DFT results

## ordered In0.5Al0.5P (P-4m2, No. 115), interstitial Pd (Pd_i)
DD-RSH-CAM results
shortest Pd–P bond length, q = +1: 2.35 angstrom
shortest Pd–P bond length, q = 0: 2.55 angstrom